DFT results

According to ωB97X-D3(BJ), the gas-phase ligand exchange Ti(N(CH3)2)2Cl2 + AlH3 → TiH(N(CH3)2)2Cl + AlH2Cl has a Ti–Cl bond distance (reacting bond, first reactant) of 2.23 Å, a MBO of the reacting Ti–Cl bond in reactant 1 of 1.03, a Hirshfeld partial charge on the Ti atom of the first reactant of 0.45 e, a reacting Al-H bond distance in reactant 2 of 1.59 Å, a Mayer bond order in reactant 2 of the Al–H bond involved in the reaction of 0.95 and a Hirshfeld (stockholder) charge of aluminum in the second reactant of 0.49 e.